Simulation summary

amorphous SiO$_2$ slab with an areal density of 4.1 OH per nm², etch step (*O)3Si(OH) + HF(g) + HF(g) → (*O)2SiF(OH) + *OH + HF(g) (HF breaking the Si-O back bond, with a second HF as the proton's relay), at one SiO₄ unit with initial-state Si–O distances of 1.60, 1.63, 1.64 and 1.64 Å, lateral cell area 1.45 nm² by ωB97M-V//r2SCAN+rVV10 with a CCSD(T) cluster correction (remark: not checked against measurements; one patch of a glass that a learned potential made; one site of one small amorphous model; the surface is metastable, as it has a lower form) → co-adsorption energy of both molecules before reaction (negative if bound) -1.12 eV
aqueous conversion of [Ce(NCS)(H2O)7]²⁺ (square antiprismatic, doublet, ligand bound by 1 N) to [Ce(NCS)(H2O)8]²⁺ (capped square antiprismatic, doublet, ligand bound by 1 N), balanced by liquid water; ligand, in any protonation state: thiocyanate by ωB97M-V/SMD//B3LYP-D4 with 12 explicit outer waters and a learned potential's vibrations (remark: not checked against measurements; unsure by about 10 kJ/mol) → standard Gibbs energy change at 25 °C 18.0 kJ/mol
monoclinic HfO$_2$ (No. 14), $\mathrm{La_{Hf}}$–$\mathrm{C_{O}}$ center, charge +3, on the O site with 3 Hf at 2.04 to 2.14 Å, atom: O with 2 Hf at 1.96 to 2.11 Å and 1 La at 2.39 Å, 2.4 Å from the defect by PBEsol ΔSCF on r2SCAN geometries (remark: such values missed their lab check) → core-level O 1s binding-energy shift (relative to the same site in the perfect crystal) 0.54 eV, core-level O 1s binding-energy shift (relative to the mean over O's sites in the perfect crystal) 0.30 eV
amorphous In-Ga mixed oxide with a molar In-to-Ga ratio of 1:2, O atom (of a hydroxyl; neighbours Ga at 1.95 Å (which has 5 O), Ga at 2.06 Å (5 O), In at 2.39 Å (6 O); H at 0.973 Å; 0.97 Å from the defect) at interstitial H (charge +1; as a hydroxyl; nearest metals Ga at 2.3 Å, Ga at 2.4 Å, In at 2.8 Å, Ga at 3.0 Å and Ga at 3.0 Å), 1 eV broadening, energies calibrated against the measured ZnO peak by r2SCAN with a full core hole (remark: such values missed their lab check; a learned potential made the glass) → onset of the O K-edge absorption (where the cross-section reaches 0.25 Mb) 534.15 eV, centroid of the O K-edge absorption (over 528 to 548 eV) 539.55 eV, peak energy of the O K-edge absorption (1st of 2 peaks) 536.3 eV, peak energy of the O K-edge absorption (2nd of 2 peaks) 540.7 eV
4H-SiC, $\mathrm{O_{i}}$–$\mathrm{Sc_{Si}}$ center, 4H polytype, charge +1, spin 1, on the quasi-cubic site of Si, about C1 symmetry, nucleus: O with 1 C at 1.37 Å, 1 Si at 1.68 Å and 1 Sc at 2.03 Å, part of the defect, 1.37 Å from the atom with the most spin by HSE06 hybrid DFT (remark: the ground state is unsure) → net p spin on the atom (in its PAW sphere) 0.056 electrons
monoclinic ZrO$_2$ (No. 14), $\mathrm{Sr_{Zr}}$, N↑ − N↓ equivalent to 0 μB at q = 0 and 1 μB at q = -1, higher-lying local minimum at q = -1 by r2SCAN meta-GGA (remark: one charge is never the lowest (negative U); one vibration describes it poorly; from an extrapolated curve; such barriers missed their lab check, and real ones can be far lower) → classical capture barrier from the configuration-coordinate curves (electron capture at charge 0) 0.04 eV, Marcus capture barrier (electron capture at charge 0) 0.00 eV
the reaction RhCp(CO)2* → Rh(cyclo[CCHCHCHCH])(CO)2* + H* on Rh(211) precovered with 11.2 H per nm², 1.78 nm² cell by rev-vdW-DF2 (remark: this method missed its lab check on clean surfaces' barriers; an adsorbate's ring lies on the surface, and has nearly left its metal; the barrier may be too low, as DFT didn't follow the whole path; DFT didn't follow the whole path; the saddle is mainly another motion than the bond's breaking) → activation barrier from the adsorbed reactant 0.74 eV
bond-breaking step CH$_3$NC(CH$_2$)N* → CH$_2$CN* + CH$_3$N* on η2-CuAl(001) (b < c < a) terminated in Al/Cu by harmonic transition-state theory on r2SCAN+rVV10//rev-vdW-DF2 (remark: the same calculation in rev-vdW-DF2 missed its lab check on barriers; the barrier may be too low, as DFT didn't follow the whole path) → log10 of the forward rate constant in s⁻¹ (200 °C) -2.7, log10 of the forward rate constant in s⁻¹ (300 °C) 0.3, log10 of the forward rate constant in s⁻¹ (400 °C) 2.4, log10 of the backward rate constant in s⁻¹ (300 °C, per site at unit coverages) 4.4
fully NH-covered TiN(111), with NH on the N sites that continue the bulk lattice, surface Ti atom (bonded to 3 N, and to F of the adsorbate; 0.7 Å above the adsorbate-free surface's top heavy atom) beside reacted NF3 (split into F2HN (with H from the slab, with no bond to the surface) and F (on Ti)), coverage 1.08 × 10¹⁴ cm⁻² by r2SCAN+rVV10 (remark: an idealized termination; other products may be lower) → shortest bond length Ti-N 1.85 Å, longest bond length Ti-N 1.93 Å, bond length Ti-F (to the adsorbate) 1.79 Å
zircon-type HfSiO$_4$, $\mathrm{P_{Si}}$–$\mathrm{N_{O}}$ center, charge -1, spin 1/2, about C1 symmetry, nucleus: O with 1 Si at 1.61 Å and 2 Hf at 2.18 to 2.19 Å, 2.19 Å from the atom with the most spin, the higher in isotropic coupling's size of 2 such by r2SCAN on HSE06 geometries (remark: this charge is never the stable one) → net spin on the atom (in its Voronoi cell) 0.035 electrons
binding of neutral C$_4$H$_6$O$_4$ to [Hf(OH)$_4$(H$_2$O)$_2$] in water yielding [Hf(C$_4$H$_4$O$_4$)(OH)$_2$(H$_2$O)$_2$] and 2 H$_2$O, ligand, in any protonation state: succinate by r2SCAN-D4/SMD//B3LYP-D4 with 12 explicit outer waters (remark: not checked against measurements, and ωB97M-V/SMD's mean absolute error on binding constants is 2.5 log units) → log10 of the equilibrium constant at 25 °C 4.4
RuAl (Pm-3m), Cu-N pair (Cu on Ru's site and interstitial N), CsCl type structure, 108-site supercell by PBEsol on rescaled r2SCAN geometries (remark: not checked against measurements) → binding energy (of the most stable configuration found, positive if they attract) -0.067 eV
uncovered (0001) face of ruthenium, band of the antisymmetric C-H stretch of CH3 bonded to O (2 modes per cell) at the reacting site before the step OMe* → O* + CH3* (earlier: OMe is adsorbed alone), cell area 1.0 nm² by r2SCAN+rVV10 (remark: such values missed their lab check in r2SCAN+rVV10) → harmonic wavenumber (intensity-weighted mean) 3096 cm-1, anharmonic wavenumber (Morse estimate) 2964 cm-1, harmonic wavenumber with D in place of H 2298 cm-1
Ga$_2$O$_3$ in the amorphous phase, O atom (neighbours Ga at 1.82 Å (which has 4 O), Ga at 1.83 Å (4 O), Ga at 2.18 Å (5 O); 2.43 Å from the defect) at an O vacancy (charge +2; the missing O was bonded to 3 Ga; nearest metals Ga at 1.9 Å, Ga at 2.1 Å, Ga at 2.4 Å, Ga at 3.5 Å and Ga at 3.5 Å) by r2SCAN with a full core hole (remark: such values missed their lab check; a learned potential made the glass) → shift of the onset of the O K-edge absorption (relative to the same atom without the defect) -0.50 eV, shift of the centroid of the O K-edge absorption (relative to the same atom without the defect) -0.26 eV
HfN (Fm-3m), Os on N's site by r2SCAN meta-GGA (remark: not checked against measurements) → solution energy (against bulk Os and N2) 8.38 eV
amorphous Ga-Zn oxide (Ga:Zn = 2:1), O atom (bonded to 2 Ga and 1 Zn; 3.90 Å from the defect) at interstitial H (charge -1; as a hydroxyl; nearest metals Ga at 2.4 Å, Zn at 2.6 Å, Zn at 2.7 Å, Zn at 3.1 Å and Ga at 3.2 Å) by HSE06 on r2SCAN geometries (remark: such values missed their lab check; a learned potential made the glass; metals trap two of the electrons; the sign means little, as η is near 1) → quadrupole coupling C_Q of ¹⁷O 5.52 MHz